Formula, Space group, System, Functional, Remark, Result
orthorhombic InNbTeO5(TeO3), "Pca2_1, orthorhombic", (110) slab, r2SCAN+rVV10, -, surface energy 1.05 J/m²
tetragonal ordered Mg0.25Cd0.75Se, "I-42m, tetragonal", -, HSE06, -, computed band gap 2.04 eV
rhombohedral TlNdSe2, "R-3m, rhombohedral", "gap: HSE06, wavelength: 589, thickness: 500", "r2SCAN with independent particles and HSE06's gap, at 589 nm", 4f levels left out, "refractive index at 589 nm, if that lies below the direct gap 3.00; birefringence at 589 nm, if that lies below the direct gap 0.038"
orthorhombic SrCaGe, "Pnma, orthorhombic", (100) slab, r2SCAN, -, surface energy 0.68 J/m²
monoclinic Hf5O2, "C2/c, monoclinic", (112) slab, r2SCAN, -, surface energy 1.92 J/m²
orthorhombic LaAuZn3, "Cmcm, orthorhombic", -, r2SCAN, -, density 8.85 g/cm³; energy above competing phases 10 meV/atom; cohesive energy 2.85 eV/atom; states at Fermi level 0.80 per eV per atom
orthorhombic FeB, "Cmcm, orthorhombic", (111) slab, r2SCAN, "on (111), O next to Fe, H to B and Fe", barrier to splitting adsorbed H2O in r2SCAN 1.07 eV; barrier to splitting gaseous H2O in r2SCAN 0.61 eV; transition-state energy for splitting H2O in r2SCAN 0.609 eV
tetragonal Fe5Pt3, "P4/mmm, tetragonal", (103) slab, r2SCAN, -, work function 4.57 eV
orthorhombic Er2(CN2)NBr, "Cmmm, orthorhombic", -, HSE06, 4f levels left out, computed band gap 2.89 eV
hardystonite (Ca2ZnSi2O7), -, -, HSE06, -, computed band gap 5.92 eV
ZrO2, Pca21, interstitial N, SCAN, may include the filling of a band, binding energy of one added N atom -4.76 eV
MgRu2P, Cmcm, -, r2SCAN, -, net magnetic moment 0.00 μB per atom
trigonal Sc3Pt2, "P-3m1, trigonal", (0001) slab, "the study of a molecule's splitting in DFT (RPBE, on a path from the gas that only a learned potential relaxed)", on (0001), barrier to splitting gaseous O2 in RPBE 0.00 eV
monoclinic Mg4Mn5Te3O18, "C2/c, monoclinic", (10-1) slab, r2SCAN+U, -, ionization potential 4.75 eV
monoclinic ZrSe2S, "P2_1/m, monoclinic", (001) slab, the study of adsorption in HSE06 (starting from r2SCAN+rVV10's structures), -, adsorption energy of CO by HSE06 0.02 eV
hexagonal MgTa2N3, "P6_3/mcm, hexagonal", -, r2SCAN, -, bulk modulus 295 GPa